We ran r²SCAN+rVV10 on the reaction SiH3(NiPr2) → SiH3* + NiPr2* (dissociative adsorption) on clean m-ZrO₂(1̄11) (1.33 nm² supercell) (remark: so low a frequency is only rough) and found that its lower bound for the imaginary frequency ν‡ at the saddle point is 86 cm-1.
We ran r²SCAN+rVV10 on the etch step (*Ge)(*Si)(*SiH)Ge(OH) + H2O(g) + H2O(g) → (*Ge)(*Si)Ge(OH)2 + *SiH2 + H2O(g) (H2O breaking the Ge-Si dimer bond, with a second H2O as the proton's relay) on (2×1)-reconstructed Si₀.₅Ge₀.₅(100) surface with each dimer atom terminated by one hydrogen atom (at the Ge initially bonded to O (1.81 Å), Si (2.40 Å), Si (2.48 Å) and Ge (2.45 Å), breaking its 2.48 Å bond, 1.22 nm² cell) (remark: one random arrangement of the alloy; the saddle covers only part of the step; so low a frequency is only rough) and found that its ν_imag(TS) (lower bound) is 94 cm-1.